Calculated properties

Sb₂AlP₂As in I4/mmm
functional: DFT-HSE06
remark: doubtful
DOS near EF (about ±0.2 eV): 0.200 states/eV per atom

CsNaTlPO₄ in I4̄
functional: DFT-r2SCAN
remark: doubtful
directional harmonic mean hole mass ⟨1/mh*⟩⁻¹: 5.269 m0

C₆H₁₆ClIN₂Zn in C2/c, 1 GPa
functional: r²SCAN+D3(BJ)
remark: without LO-TO splitting
highest optical phonon frequency at Γ: 3167 cm-1

TiCo₄Al₃ in I4/mmm
functional: r²SCAN+rVV10
DOS near EF (about ±0.2 eV): 0.479 states/eV per atom
spin polarization near the Fermi level: 66.48 %
highest spin moment of any atom: 0.526 μB